* reaction Ni(CH2CHCH2)(Cp)* → Ni(CH2CHCH2)* + (Cp)* on Al/Ni-terminated NiAl(110) precovered with 12.8 Al per nm², simulation cell of 0.94 nm² in the surface plane: rev-vdW-DF2 (remark: this method missed its lab check on clean surfaces' barriers; the surface itself rearranges; DFT didn't follow the whole path) reverse activation energy relative to the separately adsorbed products 2.77 eV
* atomic fluorine adsorbed on the Si-terminated (112) surface of tetragonal MoSi2 with 16.9 preadsorbed silicon atoms per nm², simulation cell of 1.24 nm² in the surface plane: rev-vdW-DF2 (remark: the surface itself rearranges; the layer rearranges into a lower form than its reference; the layer has a lower arrangement that the search missed) adsorbate net charge from Bader charge analysis -0.86 e, change in work function due to adsorption 0.09 eV, highest harmonic vibrational frequency of the adsorbate 617 cm^-1
* gas-phase dissociative electron attachment e⁻ + ZnEtBr → ZnEt + Br⁻: PBE0-D3(BJ)//ωB97X-D3(BJ) (remark: not checked against measurements) thermochemical onset at 0 K 0.78 eV
* the gas-phase dissociative electron attachment e⁻ + AcOEt → OEt⁻ + CH3CO, parent molecule: ethyl acetate: ωB97M-V//ωB97X-D3(BJ) (remark: not checked against measurements) thermochemical onset at 0 K 2.62 eV
* one Cd atom on a free-standing 1H-TaS2 sheet with an isolated Ta vacancy: rev-vdW-DF2 (remark: not checked against measurements; the atom falls into the opening, which then holds it; a hop in from further out wasn't calculated; leaving the opening costs more) permeation barrier across the sheet, referenced to the landing site 0.00 eV
* surface obtained by adsorbing 9.9 HCl per nm² on bare a-Al2O3, lateral cell area of 1.11 nm²: r2SCAN+rVV10 (remark: a rebuilt layer, which a real surface needn't reach; from a provisional projection; one patch of a glass that a learned potential made) mean H-O ICOHP for added H bonded to 1 O -8.85 eV, mean H-O bond order (ICOBI) for added H bonded to 1 O 0.72
* vacuum-separated ZrO2 (111) slab containing 4 cation planes and constructed from the non-centrosymmetric orthorhombic structure (space group Pca2_1), polarized along c, with OH⁻ and H⁺ bound to the positive and negative surfaces respectively, each at a coverage of 1 per 46 Å²: one-shot HSE06 on r2SCAN+rVV10 orbitals and geometries (remark: this method missed its lab check; sensitive to the arrangement of H; the k-mesh can miss a band edge) ionisation potential from the bulk valence band maximum at the positively polarised face 7.62 eV, ionisation energy from the bulk band edge (polarisation's negative face) 7.28 eV
* methylated amorphous SiO2 (a model of SiOCH), with 2.8 Si-CH3 and 1.4 OH per nm², reaction O-H* + HfCp2Me2 → O-Hf(C5H5)2Me* + CH4 (HfCp2Me2 = bis(cyclopentadienyl)dimethylhafnium), 1.45 nm² cell, gas at 10 Pa: transition-state theory on rev-vdW-DF2//r2SCAN+rVV10 (remark: this method missed its lab check on sticking probabilities; one patch of a glass that a learned potential made; the slab may have a lower form) log10 of net reaction events per site per second at 150 °C, disregarding competing reactions -0.4, log10 of net reaction events per site per second at 250 °C, disregarding competing reactions -0.9, log10 of net reaction events per site per second at 350 °C, disregarding competing reactions -1.2, log10 of net reaction events per site per second at 450 °C, disregarding competing reactions -1.4
* an O vacancy near the interface of amorphous Al2O3 on β-Ga2O3(-201), 2.6 Å into the amorphous Al2O3 from interface 2, at a site bonded to 3 Al: HSE06 hybrid DFT (remark: one site in one model; shallow levels aren't counted; includes a wider rearrangement of the stack; a lower structure may be missing) stable charge with the Fermi level at the VBM of β-Ga2O3 2 e, stable charge with the Fermi level at the CBM of β-Ga2O3 0.00 e
* amorphous In-Zn mixed oxide with a molar In-to-Zn ratio of 1:5, O atom (bonded to 4 Zn; 3.90 Å from the defect) at an O vacancy (charge +2; the missing O was bonded to 4 Zn; nearest metals Zn at 1.7 Å, Zn at 2.1 Å, Zn at 2.9 Å, Zn at 2.9 Å and Zn at 3.0 Å): r2SCAN meta-GGA (remark: such values missed their lab check; a learned potential made the glass) NQCC C_Q for ¹⁷O 1.95 MHz, ηQ 0.76
* non-crystalline In2O3, O atom (bonded to 4 In; 3.83 Å from the defect) at an O vacancy holding two H (charge +2; as one H on metal and a hydroxyl; the missing O was bonded to 4 In; nearest metals In at 2.1 Å, In at 2.5 Å, In at 2.8 Å, In at 2.9 Å and In at 3.5 Å): HSE06 on r2SCAN geometries (remark: such values missed their lab check; a learned potential made the glass) NQCC C_Q for ¹⁷O -1.85 MHz
* anatase TiO2 supercell of 12 formula units with 1 Ti replaced by Sr and 1 O vacancy, stress-free P1 structure, lowest-energy arrangement identified, parent anatase axes, a ≤ b: PBEsol on r2SCAN+rVV10 geometries (remark: this method missed its lab check; the anatase cell is partly reconstructed) clamped-ion permittivity ε∞,a 5.89, bb component of the electronic dielectric tensor 6.21, clamped-ion dielectric constant in the c direction 5.61
* gas-phase reaction P(NMe2)3 → P(NMe2)2 + NMe2: r2SCAN-D4//PBE0-D3(BJ) (remark: not checked against measurements) bond dissociation enthalpy at 298 K 256.3 kJ/mol
* cubic gallium(III) arsenide, substitutional strontium on the gallium site, Sr relaxes away from the ideal site, net defect charge -1, phonon scattering by carriers not included: PBEsol (partly with r2SCAN force constants) + T-matrix and Boltzmann transport (remark: the same calculation in r2SCAN missed its lab check on dopants that give free carriers; the defect's scattering is probably a little low; from a small supercell, whose images affect the defect strongly; rough, as an atom is too loosely held to be harmonic) concentration of defects at which the phonon thermal conductivity at 300 K falls by 10% 1.9e+18 cm⁻³, concentration of defects at which the phonon thermal conductivity at 300 K falls by 50% 4.3e+19 cm⁻³
* TiN (Fm-3m), open step along [11-2] on the N-ended (111) surface, unreconstructed, one layer high, from the vicinal (375) surface with terraces 7.4 Å wide, lowest-energy edge termination in PBEsol at midway chemical potentials, whose least coordinated atom is N with 3 neighbours, with 1 fewer N atom per period than the crystal and its terraces would have: r2SCAN+rVV10 on rescaled PBEsol geometries (remark: such dipoles came out smaller than the few measured ones) step dipole per period along the edge (positive values lower the work function) 2.616 D
* bare C54-TiSi2(001), reaction Hf(NMe2)4 → C8H23HfN4* + H* (by C-H scission; Hf(NMe2)4 = tetrakis(dimethylamido)hafnium) at a full inhibitor layer of 3-hexyne (bound by hexyne → C6H9* + H*; 2.6 per nm²), less one molecule per cell,, 1.57 nm² cell: rev-vdW-DF2//r2SCAN+rVV10 (remark: not checked against measurements; from a constrained structure, not a true saddle; the slab has a lower form) ΔE‡ relative to the separated reactants -0.44 eV, activation energy from the adsorbed state 1.20 eV, change in transition-state energy on inhibition, inhibited minus uninhibited, most favourable site on each surface 1.81 eV